Simulation summary

Formula	Symmetry	Case	measured	Method	Remark	Result
NaSbBr4	#13	(111) face	-	r²SCAN+rVV10	-	specific surface energy 0.22 J/m²
MgZn2S3	#36	point defect Li(i)	-	the study of a defect (r²SCAN, against HSE06's band edges)	-	energy of formation of the defect with the Fermi energy at the gap centre, in the growth limit that favours it 0.50 eV; ΔEf of the interstitial (EF at mid-gap, μ of the pure element) -0.78 eV
zinc-blende CdTe	F-43m	-	-	the study of doping limits (r²SCAN, against HSE06's band edges)	-	E_CBM − E_pin for n-type doping -0.44 eV; EF − EV at the p-type doping limit -0.25 eV; larger of the doping-limit offsets EC − E_lim(n) and E_lim(p) − EV -0.25 eV
β-manganese pyrovanadate	-	(31-1) face	-	r²SCAN+U	-	specific surface energy 0.70 J/m²
Sr4CuFe3O12	P4/mmm	ion: O, by: vacancy, directions: 1	-	a search for hops corrected in HSE06 (with a learned potential, which alone relaxed some or all structures)	here with no correction for the supercell's size	O vacancy migration barrier along the lowest-energy path (HSE06) 0.74 eV
Ba7Bi4O	#12	-	-	r2SCAN	-	r2SCAN-calculated ε_inf 7.74
SrAg3As2	C2/m	-	-	r2SCAN	-	K0 66 GPa
Zn16Ge15SiAs8P24	#1	(1-32) face	-	r2SCAN	-	specific surface energy 0.84 J/m²
CaSb4Te7	P-3m1	(0001) surface	-	r²SCAN+rVV10	-	specific surface energy 0.16 J/m²
NaRhTe2	P-3m1	-	-	r²SCAN+rVV10	-	enthalpy of formation -0.69 eV/atom
Hf2GeSi3	C2221	-	-	r2SCAN	-	enthalpy of formation -0.46 eV/atom
Cu4Hg8AuGa3S16	#82	-	-	r2SCAN	-	enthalpy of formation -0.36 eV/atom
MnPd72Si23	#1	-	-	r2SCAN	-	theoretical density 9.96 g cm⁻³; formation energy with respect to competing phases 9 meV/atom; atomization energy per atom 4.82 eV/atom; density of states at the Fermi level 0.22 per eV per atom
ZrSi2-type hafnium digermanide	-	-	-	r2SCAN	-	modulus of rigidity 75 GPa; Young's modulus E 187 GPa
CaPt4Ga2	P42/mnm	(111) surface	-	PBEsol	-	specific surface energy 1.53 J/m²
gadolinium vanadate	#141	-	-	r²SCAN (on a learned potential's structures, which DFT didn't relax again where its forces were small, with any size correction from that potential's own relaxations)	-	lowest energy barrier for long-range migration of interstitial H 0.378 eV
nickel pyrovanadate	#12	-	-	r²SCAN+U	-	calculated band gap 2.28 eV
CaNiGa4	#63	(010) face	-	RPBE	-	adsorption energy of atomic hydrogen at the GGA-RPBE level 0.07 eV
Er2GeO5	#15	-	Er2GeO5 (phase not stated): refractive index = 1.904	HSE06, of the electrons alone, at long wavelengths	-	optical anisotropy Δn 0.018; n 1.776
FeCo14Ge	#123	-	-	r2SCAN	-	theoretical density 8.95 g cm⁻³; formation energy with respect to competing phases 67 meV/atom; atomization energy per atom 4.65 eV/atom; density of states at the Fermi level 0.67 per eV per atom
BiGeTe3	#162	-	-	r²SCAN+rVV10	-	theoretical density 6.48 g cm⁻³; formation energy with respect to competing phases -28 meV/atom; atomization energy per atom 3.01 eV/atom
K2PbBe2F8	R-3m	-	-	r2SCAN	-	enthalpy of formation -3.22 eV/atom
Ga2SiTe	#122	point defect P(i)	-	r²SCAN+rVV10	with the framework broken	binding energy (BE) of one additional P atom -2.26 eV
chalcopyrite copper gallium diselenide	#122	-	electronic permittivity = 7.3 (298 K, from refractive index squared)	r2SCAN	-	r2SCAN-calculated ε_inf 9.64
CsTbCdTe3	Cmcm	(010) surface	-	r²SCAN+rVV10	4f levels left out	electron affinity Eea calculated with a semilocal XC functional 1.06 eV; depth of the valence band maximum below the vacuum level in semilocal DFT 2.87 eV
Mg3BiSb	P3m1	-	-	HSE06	-	calculated band gap 0.39 eV
MgZr(SO4)3	#148	-	-	r²SCAN+rVV10	-	enthalpy of formation -2.13 eV/atom
Y5Re2O12	C2/m	-	-	r2SCAN	-	elongation of the Wulff polyhedron 1.19; Wulff shape flatness 1.2; Wulff area ratio A_{hkl}/A_total for the dominant form 52 %; surface energy weighted by Wulff facet area fractions 1.20 J/m²; formation energy E_f of 5 nm NPs -3.052 eV/atom; sphericity Ψ of the equilibrium particle shape 0.89
SbTe2	P-3m1	(10-12) surface	-	rev-vdW-DF2	-	specific surface energy 0.36 J/m²
CNSOF5	Pnma	(010) surface	-	r²SCAN+rVV10	-	specific surface energy 0.10 J/m²
chromium arsenide	#216	-	CrAs (B31 (MnP type), Pnma): density = 6.81 g/cm³	r²SCAN+rVV10	-	theoretical density 4.75 g cm⁻³; atomization energy per atom 3.37 eV/atom; density of states at the Fermi level 0.382 per eV per atom
SrAuIn	#62	point defect V(Sr)^{0}	-	r2SCAN	-	change in net spin moment caused by a single vacancy 0.00 Bohr magnetons